First-principles data

crystal  space group  case  theory  remark  result
N on O's site in amorphous In2O3  -  at an O site originally bonded to In at 2.10 Å, In at 2.18 Å, In at 2.21 Å, In at 2.22 Å, Fermi level at the conduction band minimum, against ½N2 and ½O2  DD-PBE0  a learned potential made the glass; not checked against measurements, and a related check on crystals missed; one site in one model  E_f (q = +1) 4.79 eV; E_f (q = -1) 4.06 eV
F occupying the oxygen site in a-InGaZnO4  -  at an O site originally bonded to Ga at 1.83 Å, Zn at 1.93 Å, Zn at 1.96 Å, Fermi level at the conduction band minimum, against ½F2 and ½O2  HISS  a learned potential made the glass; not checked against measurements; one site in one model; the ion has left its site, so it's more like an interstitial near a neutral vacancy  E_f (q = -1) 0.47 eV
Ru(acac)2/Ru(0001)  -  acac: acetylacetonate  r²SCAN+rVV10//rev-vdW-DF2  the same calculation in rev-vdW-DF2 missed its lab check  energy of formation from Ru(s), CH4(g), H2O(g) and H2(g) 9.16 eV
incoming O atom adsorbed on Rh(111) with 3.0 CH2CHCH2 per nm² already on the surface  -  1.01 nm² cell  rev-vdW-DF2  this method missed its lab check on clean surfaces  formation energy referenced to gas-phase H2O and H2 0.21 eV; E_ads − E_ads(clean surface), positive if weaker 0.00 eV
adsorbed SiOCH3 on the silicon-terminated (210) surface of HfSi (indexed with b < c < a)  -  -  rev-vdW-DF2  this method missed its lab check  formation energy w.r.t. CH4(g) + H2O(g) + SiH4(g) + H2(g) -0.21 eV
Ti(CH2)(CH3)Cp2 adsorbed on Si-terminated C54-TiSi2(111)  -  -  optB88-vdW//rev-vdW-DF2  the same calculation in rev-vdW-DF2 missed its lab check  E_f [reference phases: Ti(s), CH4(g), H2(g)] 10.26 eV
F on O's site in amorphous Ga-Zn oxide (Ga:Zn = 1:5)  -  at an O site originally bonded to Ga at 1.82 Å, Zn at 1.94 Å, Zn at 2.07 Å, Zn at 2.11 Å, Fermi level at the conduction band minimum, against ½F2 and ½O2  r2SCAN meta-GGA  a learned potential made the glass; not checked against measurements; one site in one model  E_f (q = +1) -0.84 eV
Ir(cyclo[C(CH2)CHCHCHCH]) on the Ir(211) surface  -  -  r²SCAN+rVV10//rev-vdW-DF2  the same calculation in rev-vdW-DF2 missed its lab check  E_f [reference phases: Ir(s), CH4(g), H2(g)] 4.31 eV
WI adsorbed on Si-terminated tetragonal WSi2(112)  -  -  optB88-vdW//rev-vdW-DF2  the same calculation in rev-vdW-DF2 missed its lab check  E_f [reference phases: W(s), HI(g), H2(g)] -1.24 eV
adsorbed SiHF on Mo(111)  -  -  optB88-vdW//rev-vdW-DF2  the same calculation in rev-vdW-DF2 missed its lab check; some starts fell apart, so it may be short-lived  formation energy taking HF(g), SiH4(g) and H2(g) as reference states -3.04 eV
an O vacancy holding one H in amorphous In-Ga-Zn oxide (In:Ga:Zn = 3:1:1)  -  mean over sites, Fermi level at the conduction band minimum, against ½O2 and ½H2  DD-PBE0  a learned potential made the glass; not checked against measurements  E_f (q = +1) 3.03 eV
copper  Fm-3m  neutral vacancy  PBEsol on r²SCAN geometries  not checked against measurements  formation energy 1.25 eV
SiCl adsorbed on Si-terminated ZrSi2(021) (axes c < a < b)  -  -  RPBE//rev-vdW-DF2  the same calculation in rev-vdW-DF2 missed its lab check  formation energy taking SiH4(g), HCl(g) and H2(g) as reference states -1.31 eV
CH3CHCHC adsorbed on Co/Si-terminated CoSi(100)  -  -  rev-vdW-DF2  this method missed its lab check  formation energy referenced to gas-phase CH4 and H2 3.69 eV
CH3N adsorbed on Ni-terminated δ-Ni2Si(100) (axes b < a < c)  -  -  r²SCAN+rVV10//rev-vdW-DF2  the same calculation in rev-vdW-DF2 missed its lab check  formation energy taking CH4(g), NH3(g) and H2(g) as reference states 0.92 eV
SiH3SiHSiH3 adsorbed on Si-terminated tetragonal MoSi2(112) precovered with 16.9 Si per nm²  -  1.24 nm² cell  rev-vdW-DF2  this method missed its lab check on clean surfaces; the surface itself rearranges; the layer rearranges into a lower form than its reference; the layer has a lower arrangement that the search missed  formation energy referenced to gas-phase SiH4 and H2 -1.16 eV; E_ads − E_ads(clean surface), positive if weaker -0.07 eV